Calculated properties

When an O atom (neighbours Ga at 1.92 Å (which has 4 O), Ga at 2.00 Å (4 O), Ga at 2.01 Å (5 O), Ga at 2.34 Å (5 O); 2.07 Å from the defect) at an O vacancy (charge +2; the missing O was bonded to 3 Ga; nearest metals Ga at 1.7 Å, Ga at 2.1 Å, Ga at 2.8 Å, Ga at 3.1 Å and Ga at 3.6 Å) in amorphous-phase Ga₂O₃ (1 eV line broadening, absolute energy scale set by the measured peak of ZnO) is calculated with LAK with a full core hole on r2SCAN geometries (remark: not checked against measurements; a learned potential made the glass; includes a lasting rearrangement of the glass), the height of the only peak in the O K-edge absorption cross-section is 1.13 Mb.
When sulfur incorporated on the nitrogen sublattice adjacent to iron incorporated on the gallium sublattice in wurtzite GaN (most favourable atomic arrangement for each defect charge) is calculated with DD-r2SCAN (remark: not checked against measurements), the relaxation volume for q = +1, EF at the VBM is 13.2 Å^3, the relaxation volume of the defect with charge +1, electron chemical potential at the CBM is 19.3 Å^3, the slope of defect formation energy vs. (001) biaxial tensile strain, charge state +1, Fermi level at VBM is -317 meV/% and the ∂E_form/∂ε for [100] uniaxial loading with free lateral relaxation, tensile strain positive, charge +1, Fermi energy at the VBM is -107 meV/%.
We ran r2SCAN ΔSCF on HSE06 geometries on an Al atom (bonded to 3 O at 1.76 to 1.86 Å and 1 Al at 2.77 Å; 1.5 Å from the defect's centre; 2.0 Å into the amorphous Al2O3 from the interface) at an O vacancy (charge 0; 2.1 Å into the amorphous Al2O3 from the interface) in a stack of amorphous Al2O3 on amorphous In3GaZn2O8 (remark: atoms' shifts narrowly missed their lab check; one small model of the interface; the frozen core made Al's shifts 12% off in test molecules) and found that its Al 2p binding energy shift relative to the average inside the defect-free amorphous Al₂O₃ is -1.04 eV.
When the gas-phase reaction Ru(C2H5)Cp(CO)2 + SiCl(OSiH3)3 → Ru(C2H5)Cl(CO)2 + Si(OSiH3)3(cyclo[CHCHCHCHCH]) (second reactant: a molecular model of a chloride; surface modeled: silica) is calculated with transition-state theory with Eckart tunneling on ωB97M-V//ωB97X-D3(BJ) (remark: not checked against measurements), the log10 P_rxn (per collision, T = 100 °C, high-pressure limit) is -36.4, the log10 P_rxn (per collision, T = 200 °C, high-pressure limit) is -30.4, the log10 P_rxn (per collision, T = 300 °C, high-pressure limit) is -26.5 and the log10 P_rxn (per collision, T = 400 °C, high-pressure limit) is -23.7.
We ran HSE06 hybrid DFT on polar orthorhombic (Pca21) HfO2 with Eu on 18.8% of the cation sites and compensating vacancies on 4.69% of the O sites (stress-free, one quasi-random Hf26Eu6O61 cell, single domain, axis 1 the long one and 3 along the polarization as counted from fluorite) (remark: not checked against measurements; the polar phase is strongly distorted; a more distorted form of the stress-free polar phase is lower) and found that its piezoelectric charge coefficient (d31) is 4.5 pm/V, its piezoelectric charge coefficient (d32) is -1.2 pm/V, its piezoelectric charge coefficient (d15) is 8.1 pm/V and its piezoelectric charge coefficient (d24) is 10.5 pm/V.
When the band of the Si-O stretch of OH bonded to Hf and Si (2 modes per cell) at the reacting site after the step O-H* + HfCl4 → O-HfCl3* + HCl on OH–Si(111) with one OH on every atop site (cell area 1.2 nm²) is calculated with r2SCAN+rVV10 (remark: an idealized termination; the product may have lower forms), the ω_harm (lowest mode of the band) is 707 cm^-1, the maximum harmonic wavenumber among the band's modes is 733 cm^-1, the harmonic wavenumber for polarization perpendicular to the surface is 730 cm^-1 and the harmonic frequency ω as probed by a surface-parallel IR field is 714 cm^-1.
When an isolated slab with 6 metal-atom layers built from bulk non-polar Pbcn HfO₂ in the (010) orientation (indexing cell 4.9 Å × 5.7 Å × 5.2 Å, H₂O uptake of 1 per 25 Å² per side) is calculated with HSE06 on r2SCAN+rVV10 geometries (remark: not checked against measurements; it may have no barrier to the lower form; sensitive to the arrangement of H; only metastable; the k-mesh can miss a band edge), the EA (bulk band edge, mean of both faces) is 1.50 eV.
When dissociative electron attachment to gas-phase PH₂(NiPr₂) forming NiPr₂⁻ and PH₂ is calculated with r2SCAN-D4//ωB97X-D3(BJ) (remark: not checked against measurements), the thermochemical threshold Eth(0 K) is 1.73 eV.
We ran HISS on Si on C's site next to interstitial F in 4H-SiC (space group P63mc) (on the quasi-cubic site of C, net spin 1 μB at charge +2 and 0 μB at charge +1, in a metastable form at charge +1) (remark: one charge is never the lowest (negative U); such values missed their lab check) and found that its FWHM at 0 K of the luminescence from electron capture by a centre of charge +2 is 0.52 eV.
We ran ωB97M-V//r2SCAN+rVV10 on O3 adsorbed on α-cristobalite SiO2(101) with 4.9 Si-H per nm² (coverage 0.61 per nm², reacted: split into OH (with H from the surface, on Si) and O2H (with H from the surface, on Si), 1 O-O bond opened) (remark: not checked against measurements; other products may be lower) and found that its energy of reactive adsorption from the gas phase, negative for exothermic adsorption is -8.33 eV.
When CH₃CH₂OH(a) → CH₃CHOH(a) + H(a) on Ru(0001) precovered with 1.3 hexafluoroacetylacetonato ligands/nm² (1.59 nm² cell, hfac: hexafluoroacetylacetonate) is calculated with RPBE//rev-vdW-DF2 (remark: the clean surface's cell may differ in width), the transition-state destabilisation relative to the clean surface, both energies referenced to the gas (positive = less stable) is -0.09 eV.
When an N atom (in C6H18N3Sn; bonded to 2 C and Sn) of reacted Sn(NMe2)4 (split into C6H18N3Sn (on Ni and Si) and C2H6N (on Si)) on clean NiSi(010) (Pnma setting, b the shortest axis) (areal coverage of 0.44 per square nanometer) is calculated with r2SCAN ΔSCF on r2SCAN+rVV10 geometries (remark: its lab check passed, but had no case like this; the thin slab distorts; the surface is metastable, as it has a lower form; other products may be lower; a charge-transfer final state, so the main line may lie higher), the N 1s binding energy (referenced to the Fermi level, calibrated to one measured line) is 398.01 eV.